Computed values

r2SCAN+rVV10 predicts that Rb2K2BeP2 [R-3m] has a magnetic moment of 0.00 μ_B/atom.

DFT (r2SCAN) predicts that Cs2TlInF6 [Fm-3m] has a magnetic moment of 0.00 μ_B/atom.

DFT (r2SCAN) predicts that Sr2H2Te [P-3m1] has a magnetic moment of 0.00 μ_B/atom.

DFT (r2SCAN) predicts that BaSbClF6 [R3m] has a magnetic moment of 0.00 μ_B/atom.

DFT-PBEsol predicts that La5DyAl2 [Amm2] (remark: 4f moments left out) has a magnetic moment of 0.00 μ_B/atom.

r2SCAN+rVV10 gives BaMg2Pb2 [P4/nmm] a magnetic moment of 0.00 μ_B/atom.

r2SCAN+rVV10 predicts that lithium hexafluorophosphate [R-3] has a magnetic moment of 0.00 μ_B/atom.

DFT (r2SCAN) gives TiTc2 [I4/mmm] a magnetic moment of 0.00 μ_B/atom.

vdW-DF-cx gives silver hexafluorosilicate [Fm-3m] a magnetic moment of 0.00 μ_B/atom.

HSE06+D3 gives α-titanium nitride bromide [Pmmn] a magnetic moment of 0.00 μ_B/atom.

hybrid DFT (HSE06) gives tin monoxide [P2_13] a magnetic moment of 0.00 μ_B/atom.

DFT (r2SCAN) predicts that thallium(I) oxide [P-3m1] has a magnetic moment of 0.00 μ_B/atom.

DFT (r2SCAN) predicts that LiPt2Bi3 [R3m] has a magnetic moment of 0.00 μ_B/atom.

r2SCAN+rVV10 gives BaNb3O6 [P-62m] a magnetic moment of 0.00 μ_B/atom.

DFT (r2SCAN) predicts that Zr2NbAu [P4_2/mmc] has a magnetic moment of 0.00 μ_B/atom.

r2SCAN+rVV10 predicts that Zn14As2S17 [Cm] has a magnetic moment of 0.00 μ_B/atom.

DFT (r2SCAN) gives DyCuS2 [R-3m] (remark: 4f moments left out) a magnetic moment of 0.00 μ_B/atom.

rev-vdW-DF2 predicts that Sb2Se2S [R-3m] has a magnetic moment of 0.00 μ_B/atom.

r2SCAN+rVV10 gives niobium dioxide bromide [Pnma] a magnetic moment of 0.00 μ_B/atom.

hybrid DFT (HSE06) gives In2AlAsTe3 [Pm] a magnetic moment of 0.00 μ_B/atom.

r2SCAN+rVV10 gives Sn(NH3)2Br2 [Imm2] a magnetic moment of 0.00 μ_B/atom.

DFT (r2SCAN) gives yttrium oxysulfate [C2/c] a magnetic moment of 0.00 μ_B/atom.

DFT (r2SCAN) predicts that CsAu4 [Fmmm] has a magnetic moment of 0.00 μ_B/atom.

DFT (r2SCAN) predicts that Mg2Rh5GaB2 [P4/mbm] has a magnetic moment of 0.00 μ_B/atom.